DFT results

Calculations on an adlayer of dmap on Al-terminated NiAl(100) (1.0 nm² cell, dmap: 1-dimethylamino-2-propoxide) with r2SCAN+rVV10//rev-vdW-DF2 (remark: not checked against measurements; a forced packing, past saturation) yield an adlayer formation energy per adsorbate at 5.0 nm⁻², from CH4(g), H2O(g), NH3(g) and H2(g) of 3.59 eV and an adlayer formation energy per adsorbate at 6.0 nm⁻², from CH4(g), H2O(g), NH3(g) and H2(g) of 4.38 eV.